DFT results

We ran LAK on r2SCAN geometries on an O atom (bonded to 1 In and 3 Zn; 3.01 Å from the defect) at an O vacancy holding one H (charge -1; as H on metal; the missing O was bonded to 1 In, 1 Ga and 1 Zn; nearest metals Zn at 1.5 Å, Ga at 1.9 Å, In at 2.2 Å, Zn at 2.7 Å and In at 3.1 Å) in amorphous InGaZnO4 of low density (5.24 g/cm³) (remark: such values missed their lab check; a learned potential made the glass; metals trap two of the electrons, and in HSE06 such forms are almost never as stable as charge +1) and found that its ¹⁷O quadrupolar coupling constant C_Q is 1.69 MHz.